{"compound": "W2SeS2Te", "space_group": "Cm", "method": "DFT-HSE06", "calculated band gap [eV]": 0.85}
{"compound": "ZrTiSi2O8", "space_group": "C222", "method": "DFT-HSE06", "calculated band gap [eV]": 3.90}